First-principles data

trigonal VPt2S3Se3 (space group No. 156) was studied in rev-vdW-DF2, where its formation energy equals -0.51 eV per atom.
orthorhombic SnGe2SiO8 (space group No. 47) (uniaxially strained by +2% along [010]) was studied in DFT-PBE, where its lattice constant a equals 2.921 Å, its lattice constant b equals 6.465 Å, its lattice constant c equals 6.477 Å, its density equals 5.703 g/cm³, its mean distance to the nearest neighbour equals 1.886 Å and its shortest distance from Si to its first shell of neighbours equals 1.819 Å.